formula & space group & case & observed & theory & work function [eV] \\
\hline
Ru4ZnGa2Sn & P4/mmm & (111) surface & - & r2SCAN+rVV10 & 4.43 \\
(001) Er$_5$Pd$_2$Cu$_2$ surface & I4/mmm, tetragonal & - & - & r2SCAN meta-GGA & 3.36 \\
(010) B33 HfPt surface & Cmcm, orthorhombic & - & - & r2SCAN meta-GGA & 4.10 \\
(101) FeCo$_2$Pd$_3$ surface & P4/mmm, tetragonal & - & - & r2SCAN meta-GGA & 4.50 \\
Pt8Cu7In3 & Cmmm & (100) surface & - & r2SCAN+rVV10 & 4.80 \\
(111) Ca$_3$Pd$_{12}$Ag surface & Im$\bar{3}$m, cubic & - & - & r2SCAN+rVV10 & 4.01 \\
Ni8GeSi7 & P-1 & (1-11) surface, no spin & - & r2SCAN meta-GGA & 4.67 \\
(100) LiBC surface & I4$_1$md, tetragonal & - & - & r2SCAN meta-GGA & 3.32 \\
(10$\bar{1}$0) FePdP surface & P$\bar{6}$2m, hexagonal & - & - & r2SCAN meta-GGA & 4.67 \\
(10$\bar{1}$0) TaWC$_2$ surface & P6$_3$/mmc, hexagonal & - & - & r2SCAN meta-GGA & 4.18 \\
(101) Fe$_4$N$_3$ surface & I4/mmm, tetragonal & - & - & r2SCAN meta-GGA & 4.60 \\
(001) MnSn surface & Pnma, orthorhombic & - & - & r2SCAN meta-GGA & 4.14 \\
(100) Ba$_4$Zn$_4$Ge$_{19}$ surface & I$\bar{4}$3m, cubic & - & - & r2SCAN meta-GGA & 3.68 \\
(111) Tm$_2$CuAl surface & P4/mmm, tetragonal & - & - & r2SCAN meta-GGA & 3.56 \\
(151) ZrSi$_2$ surface & Cmcm, orthorhombic & - & ZrSi2 (Cmcm): work function = 3.95 eV & r2SCAN meta-GGA & 4.17 \\
(221) Cr3Si-type Mo$_3$Os surface & - & - & - & r2SCAN meta-GGA & 4.31 \\
(110) SrYPd$_6$B surface & F$\bar{4}$3m, cubic & - & - & r2SCAN meta-GGA & 3.73 \\
(001) TiV$_2$Mn$_2$ surface & I4/mmm, tetragonal & - & - & r2SCAN meta-GGA & 3.37 \\
(10$\bar{1}$) Ti$_3$NiSi$_3$ surface & C2/m, monoclinic & non-spin-polarized & - & r2SCAN meta-GGA & 3.83 \\
(110) Mn$_4$SiBi$_2$ surface & I4/mcm, tetragonal & - & - & r2SCAN meta-GGA & 4.66 \\
(10$\bar{1}$0) LuScSb$_2$ surface & P$\bar{3}$m1, trigonal & - & - & r2SCAN+rVV10 & 4.84 \\
(100) spinel LiRh$_2$O$_4$ surface & - & - & - & r2SCAN meta-GGA & 4.38 \\
(110) Ta$_4$WGe$_3$ surface & I4/mcm, tetragonal & - & - & r2SCAN meta-GGA & 4.67 \\
(11$\bar{2}$2) Zr$_5$Ge$_3$O surface & P6$_3$/mcm, hexagonal & - & - & DFT (PBEsol) & 3.70 \\